First-principles data

A (10-11) slab of HfCo6Si6 (space group P6/mmm) (3.7 Å film) was studied in HSE06, where its work function equals 4.79 eV.
LuPdAl (space group P-62m) was studied in PBEsol (remark: doubtful), where its D(E) averaged from about 0.2 eV below to about 0.2 eV above EF equals 0.611 states/eV per atom.
Within HSE06, Au(Sn) in L12 Pt3Sn (space group Pm-3m) (1 in 8) is found to have a ΔE_sub of 2.45 eV.
Within r2SCAN, a (100) slab of Ba2AgSbO6 (space group I4/m) (11.2 Å film) is found to have a surface energy γ of 1.06 J m⁻².